DFT results

Task: estimate the r²SCAN+U result for CoNaPO<sub>4</sub> in Pnma, orthorhombic.
Answer: energy of formation -2.23 eV per atom

Task: estimate the r²SCAN+rVV10 result for C<sub>23</sub>H<sub>29</sub>O<sub>4</sub>P in P1, triclinic.
Answer: energy of formation -0.22 eV per atom